TaPd8 (space group I4/mmm), (100) surface, 16.5 Å film by DFT (r2SCAN) -> mean nearest-neighbour distance 2.702 Å, distance between the top and bottom atomic planes of the slab 15.11 Å, smallest interatomic separation 2.670 Å
Pd6CuGa5 (space group P2/m), (001) surface, 12.3 Å film by DFT (r2SCAN) -> density of states N(E) averaged over approximately E$_F$ ± 0.2 eV 0.406 states/eV per atom
HfZr2S3Se3 (space group Cm) by HSE06+D3 -> excess enthalpy over a mechanical mixture of Cm HfSSe and Cm ZrSSe -0.022 meV per atom
TaSe2 (space group P-6m2), Na substituting for Ta (site 3 of 3), 1 in 12 by rev-vdW-DF2 -> density of states N(E) averaged over approximately E$_F$ ± 0.4 eV 0.573 states/eV per atom
Sr$_2$Ga$_3$ (space group Fdd2, orthorhombic) by SG4 -> calculated band gap E$_g$ 0.0 eV
NbMo$_4$Cr (space group P4/mmm, tetragonal) by TM -> calculated band gap E$_g$ 0.0 eV
V$_5$Al$_2$C$_3$ (space group R$\bar{3}$m, rhombohedral), neutral $\mathrm{Va_{Al}}$ defect, 40-atom cell, chemical potentials of the pure elements by hybrid DFT (HSE06) (remark: doubtful: it includes the strain energy of another functional's geometry) -> formation enthalpy 3.2 eV
Nb6Mo5Ru (space group Immm), (001) surface, 6.8 Å film by HISS -> density of states N(E) averaged over approximately E$_F$ ± 0.2 eV 0.833 states/eV per atom